Computed values

When the gas-phase oxidative addition CoCp(CO) + NH3 → CoH(NH2)Cp(CO) is calculated with ωB97X-D3(BJ), the Co Hirshfeld charge (product) is 0.09 e.
We ran ωB97X-D3(BJ) on the gas-phase oxidative-addition pathway from CoCl2 + NH3 to CoH(NH2)Cl2 (remark: a species has a lower, rearranged form; a species is a high-lying doublet, not what would really form) and found that its Co Hirshfeld charge (product) is 0.29 e.
When the gas-phase oxidative-addition pathway from Co(CH2CHCH2)(CO)2 + Si2H6 to Co(CH2CHCH2)(SiH3)2(CO)2 is calculated with ωB97X-D3(BJ) (remark: the bond is only partly broken in the product), the Co Hirshfeld charge (product) is -0.07 e.
When the gas-phase oxidative addition CoCp(CO) + SiH2Cl2 → CoH(SiHCl2)Cp(CO) is calculated with ωB97X-D3(BJ), the Co Hirshfeld charge (product) is -0.03 e.
We ran ωB97X-D3(BJ) on the gas-phase oxidative-addition pathway from CoCl2 + HCl to CoHCl3 (remark: spin-contaminated; a species has a lower, rearranged form) and found that its Co Hirshfeld charge (product) is 0.24 e.
We ran ωB97X-D3(BJ) on the gas-phase oxidative addition CoCp(CO) + CH4 → CoH(CH3)Cp(CO) (remark: a species has a lower, rearranged form; a species is a high-lying singlet, not what would really form) and found that its Co Hirshfeld charge (product) is 0.05 e.